First-principles data

According to r2SCAN, CdZnSr4 (space group P4/nmm) (remark: doubtful: it includes the strain energy of another functional's geometry) has an E_form of -0.18 eV per atom. At the LDA level, 2H-NiSrO3 shows a reciprocal of the direction-averaged inverse hole effective mass of 3.201 m_e. At the r2SCAN level, PtNiTa (space group C2/m) (external pressure of 1.5 GPa) shows a cell parameter a of 4.686 Å, a cell parameter along the b axis of 8.227 Å, a c of 9.132 Å, a mass per unit volume of 16.40 g/cm^3, a mean nearest-neighbor separation of 2.579 Å and a smallest first-neighbour distance of tantalum of 2.502 Å. According to HSE06+D3, COTe (space group R3m) (external pressure of 0.5 GPa) has a cell parameter a of 6.760 Å, a c of 6.224 Å, a mass per unit volume of 3.147 g/cm^3, a mean nearest-neighbor separation of 1.413 Å, a smallest first-neighbour distance of oxygen of 1.157 Å and a longest O–X distance (X = first-shell neighbor) of 1.157 Å. At the rev-vdW-DF2 level, AgMo4GeC2 (space group P-6m2) shows a volume per atom of 13.9 A^3/atom. At the PBEsol level, Cs2LiRhF6 (space group P-3m1) (-2% uniaxial strain along [11-20]) shows a strain energy of 0.815 meV atom⁻¹ and a σ (uniaxial, tension positive) of -0.775 GPa. At the PBEsol level, Bi3InS6 (space group Cmc21) shows an effective mass of electrons of 0.61 m_e. According to HSE06, TiFe6Ge4Si2 (space group P6/mmm) (+1.5% uniaxial strain along [1-100]) has a theoretical band-gap energy of 0.00 eV. According to LDA, Zn4CdMg2O7 (space group R3m) (remark: doubtful: it includes the strain energy of another functional's geometry) has an E_form of -2.00 eV per atom. At the r²SCAN+D3(BJ) level, TiSTe (space group P3m1) (under biaxial strain of +1.2% in the (0001) plane) shows a theoretical band-gap energy of 0.00 eV. According to LDA, NbVB6 (space group Cm) (on the lattice of MnVB6) has an electronic density of states near the Fermi level (within about 0.2 eV) of 0.148 states/eV per atom. According to v2-sregTM, Ti3CoS6 (space group R3) (R3 order with 55% unlike pairs) has a total magnetic moment per atom of 0.20 μB per atom. Experiment gives Ti3CoS6 (phase not stated) a saturation moment per atom of 0.05 μB (saturation moment, per intercalated metal atom). At the PET-OMat-S (machine-learned potential) level, AlGaIn5P7 (space group R3m) (under biaxial strain of +2.4% in the (0001) plane) shows a volume per atom of 25.7 A^3/atom. At the PBEsol level, YbRbBr3 (space group Pm-3m) (remark: doubtful) shows a reciprocal of the direction-averaged inverse hole effective mass of 1.263 m_e. At the rVV10 level, C7H13ClN2O5 (space group P21/c) ([001], [010] shear strain component = +1.2%) shows an effective mass of electrons of 3.55 m_e. According to PBEsol, HfFeF6 (space group R-3) has an electronic density of states near the Fermi level (within about 0.2 eV) of 0.930 states/eV per atom, a spin polarisation in the vicinity of the Fermi level of -100 % and a maximum atom-resolved spin moment of 3.599 Bohr magnetons.